DFT results

Sr2Y6SbSe7 (Fm-3m) | GGA-PBEsol | density ρ: 5.73 g/cm³ | formation energy ΔEcp relative to the most competing phases: 42 meV atom⁻¹ | electronic DOS g(EF): 0.30 per eV per atom
intermetallic Ag4Au3Zn (P4/mmm) | r²SCAN | density ρ: 13.32 g/cm³ | formation energy ΔEcp relative to the most competing phases: 28 meV atom⁻¹ | atomisation energy per atom: 2.98 eV/atom | electronic DOS g(EF): 0.25 per eV per atom
Ga2OSe2 (Cmc21) | r2SCAN+rVV10 | density ρ: 4.85 g/cm³ | formation energy ΔEcp relative to the most competing phases: 160 meV atom⁻¹ | atomisation energy per atom: 3.88 eV/atom
InAlP2 (P-42c) | r2SCAN+rVV10 | density ρ: 3.72 g/cm³ | formation energy ΔEcp relative to the most competing phases: 7 meV atom⁻¹ | atomisation energy per atom: 3.91 eV/atom